DFT results

PBEsol on rescaled r2SCAN geometries gives interstitial O paired with Mn substituting for Rh in Rh (space group Fm-3m, cubic) (108-site supercell) (remark: not checked against measurements; only an order of magnitude, with no vibrational entropy) a common logarithm of the equilibrium pair formation constant at 100 °C (pairs over the product of unbound solutes, each normalised per host atom, at infinite dilution) of 11.5 and a common logarithm of the equilibrium pair formation constant at 400 °C (pairs over the product of unbound solutes, each normalised per host atom, at infinite dilution) of 6.7.